Computed values

MgN4Ta2(110) surface [Cmcm, #63] | r²SCAN | γ_surf: 1.6 J m-2
AlLiMg4O8Zn2(114) surface [I4/mmm, #139] | r2SCAN+rVV10 | γ_surf: 1.8 J m-2
C4RuSc3(001) surface [Immm, #71] | r²SCAN | γ_surf: 1.9 J m-2
BaCa7Mn15BeP16 [Cm], (10-2) surface | r²SCAN | γ_surf: 0.7 J m-2
Be6Cd27Ga2S35(01-1) surface [P1, #1] | r²SCAN (remark: may be polar) | γ_surf: 0.6 J m-2
AlAuHf(331) surface [F-43m, #216] | r²SCAN (remark: may be polar) | γ_surf: 2.0 J m-2
AlNi2Si(210) surface [P2_1, #4], spin polarization neglected | r²SCAN | γ_surf: 1.6 J m-2
As2LuNi4(210) surface [P4_2/mnm, #136], spin polarization neglected | r²SCAN | γ_surf: 1.6 J m-2
Mg2Mo3N8Ta2(102) surface [Cmc2_1, #36] | GGA-PBEsol (remark: may be polar) | γ_surf: 2.6 J m-2
Dy2NiSn6(130) surface [Cmmm, #65], spin polarization neglected | r²SCAN | γ_surf: 0.9 J m-2
CaNTl(111) surface [P4/nmm, #129] | r²SCAN | γ_surf: 0.5 J m-2
AlCo6Ga7Ir4Zn2(110) surface [C2/m, #12] | GGA-PBEsol | γ_surf: 2.2 J m-2
FeMn2N3(10-10) surface [P6_3/mmc, #194] | r²SCAN | γ_surf: 1.1 J m-2
ZrNb2Cl6 [P-1], (101) surface | r2SCAN+rVV10 | γ_surf: 0.3 J m-2
N18Na8Ta9(100) surface [C2/m, #12] | r²SCAN | γ_surf: 0.9 J m-2
Ag2BaGeS4(001) surface [I222, #23] | r2SCAN+rVV10 | γ_surf: 0.5 J m-2
As3Cu2YZr(01-18) surface [R3m, #160] | r²SCAN | γ_surf: 0.7 J m-2
O3PdSr2(010) surface [Pmm2, #25] | r2SCAN+rVV10 | γ_surf: 0.9 J m-2
Co3GaLu2(11-23) surface [P6_3/mmc, #194] | r²SCAN | γ_surf: 1.8 J m-2
Ge3Mo4Ni(001) surface [I4/mcm, #140], spin polarization neglected | r²SCAN | γ_surf: 2.0 J m-2
AlIn3O6(111) surface [Pnma, #62] | r²SCAN | γ_surf: 1.3 J m-2
Al6P4Se8SiZn3(105) surface [I-4, #82] | r²SCAN (remark: may be polar) | γ_surf: 0.7 J m-2
Ta2Ti(101) surface [P4_2/mnm, #136] | r²SCAN | γ_surf: 2.4 J m-2
As8Ca3Fe8La(001) surface [P4/mmm, #123] | r²SCAN | γ_surf: 0.6 J m-2
CoNb2O3(100) surface [P4/mmm, #123] | GGA-PBEsol | γ_surf: 1.3 J m-2
MgCd2GeTe4 [I-4], (001) surface | r²SCAN | γ_surf: 0.3 J m-2
Ge7Ni18Si2(10-11) surface [R3m, #160], alternative termination, non-spin-polarized | r²SCAN | γ_surf: 1.6 J m-2
MoO5Zr(100) surface [C2/c, #15] | r²SCAN | γ_surf: 0.5 J m-2
NaPSSnZn(11-20) surface [R3m, #160] | r2SCAN+rVV10 | γ_surf: 0.7 J m-2
Sr2Th3CSb3 [P63/mcm], (10-12) surface | r²SCAN | γ_surf: 0.7 J m-2
ordered inverse spinel Mg2MnO4(001) surface | r²SCAN | γ_surf: 1.4 J m-2
BPd4Sr(0001) surface [P6/mmm, #191] | r²SCAN | γ_surf: 1.2 J m-2